| compound | system | method | ¹⁷O A_iso [MHz] | ¹⁷O dipolar hyperfine coupling T (A∥ = a_iso + 2T) [MHz] | ¹⁷O quadrupolar coupling constant CQ [MHz] | N↑ − N↓ in the atom's Voronoi cell [electrons] |
|---|---|---|---|---|---|---|
| m-hafnium dioxide | Os_Hf, charge +1, spin 3/2, about C1 symmetry, nucleus: O with 1 Os at 1.95 Å and 2 Hf at 2.19 to 2.22 Å, 1.95 Å from the atom with the most spin | DD-PBE0 on HSE06 geometries | -3.30 | -5.07 | -4.96 | 0.175 |